At the PBEsol on HSE06 geometries level, Cl on C's site next to Sc on Si's site in 4H-SiC (P63mc) (4H polytype, charge -1, spin 1/2, on the hexagonal site of C and the quasi-cubic site of Si, about C1 symmetry, nucleus: Cl with 2 Si at 2.14 to 2.38 Å and 1 Sc at 2.33 Å, part of the defect, 2.38 Å from the atom with the most spin) (remark: the isotropic part lacks core polarization; in a test radical the isotropic part was over 25% off the all-electron value) shows an isotropic ³⁵Cl hyperfine coupling a of 43.5 MHz and an axial ³⁵Cl hyperfine coupling b (A∥ = a + 2b) of 2.60 MHz.